Task: estimate the PBEsol result for a neutral vacancy on the titanium sublattice in TiTaRu₄Al₂ in P4/mmm (32-atom host supercell, chemical potentials taken from the elemental phases).
Answer: formation energy 5.1 eV

Q: What does PBEsol give for a neutral vacancy on the copper sublattice in MgSc₄PtCu₂ in R3̄m (32-atom host supercell, chemical potentials taken from the elemental phases)?
A: The formation energy is 1.3 eV.